DFT results

## non-crystalline InGaZnO4, In atom (bonded to 6 O; to 5 O without the defect; 3.77 Å from the defect) at an O vacancy holding one H (charge -1; as H on metal; the missing O was bonded to 2 In, 1 Ga and 1 Zn; nearest metals In at 1.6 Å, In at 2.0 Å, Zn at 2.2 Å, Ga at 3.3 Å and Ga at 3.4 Å)
LAK on r2SCAN geometries results
remark: such values missed their lab check, which had only other elements; a learned potential made the glass; metals trap two of the electrons, and in HSE06 such forms are almost never as stable as charge +1
C_Q(¹¹⁵In): 272 MHz

## α-cristobalite SiO2(101) with 4.9 Q³ silanols/nm², surface O atom (bonded to H and Si, and to Hf of the adsorbate; level with the adsorbate-free surface's top heavy atom) beside reacted Hf(OiPr)4 (turned into C12H29HfO4 (with H from the slab, on O)), adsorbate coverage of 0.61 per nm²
r2SCAN on r2SCAN+rVV10 geometries results
remark: other products may be lower
atoms-in-molecules (AIM) charge on O in the ground state: -1.46 e
Bader charge on core-ionised O, counting the hole's positive charge: -0.87 e